Computed values

1. gaseous MoOBr, name: bromooxomolybdenum: ωB97M-V//ωB97X-D3(BJ) Mo 5s share of the orbital emptied by vertical ionization 39 %, Mo 4d share of the orbital emptied by vertical ionization 34 %, O 2p share of the orbital emptied by vertical ionization 17 %, share of the orbital emptied by vertical ionization that lies outside the free atoms' occupied shells 8 %, root-mean-square radius of the orbital emptied by vertical ionization 1.6 Å
2. Nb in Im-3m, C hopping between interstitial positions, at the highest saddle for diffusion in three dimensions, C next to 4 Nb: r2SCAN vibrational energy ħω of C in the fixed host (lower of two modes across the path) 74 meV, vibrational energy ħω of C in the fixed host (higher of two modes across the path) 74 meV
3. Nb4AlC3 in P63/mmc, r2SCAN structure: PBEsol mean Fermi velocity 4.21 ×10⁵ m/s
4. antipolar orthorhombic (Pbca) ZrO2 doped with 18.8 cat.% La, charge-compensated by oxygen vacancies on 4.69% of the O sites, stress-free, one quasi-random Zr26La6O61 cell: PBEsol (remark: not checked against measurements) shortest edge of the pseudocubic cell 5.167 Å, middle edge of the pseudocubic cell 5.183 Å, longest edge of the pseudocubic cell 5.281 Å